Calculated properties

Compound & Space group & Case & Functional & Result \\
\hline
Au2GaSi2 & R-3m & no spin & DFT-r2SCAN & crystal density 9.05 g/cm3; cohesive energy per atom 3.71 eV per atom; density of states at the Fermi energy 0.372 per eV per atom \\
(O2)2Al4(F2)F14 & Pm & - & r2SCAN+rVV10 & crystal density 2.81 g/cm3; decomposition energy (negative if stable) 34 meV per atom; cohesive energy per atom 4.30 eV per atom \\
MgGeTeO6 & P42nm & - & r2SCAN+U+rVV10 & crystal density 5.79 g/cm3 \\
BeSn2N2 & P-4m2 & - & r2SCAN+rVV10 & crystal density 6.29 g/cm3; decomposition energy (negative if stable) 600 meV per atom; cohesive energy per atom 3.91 eV per atom \\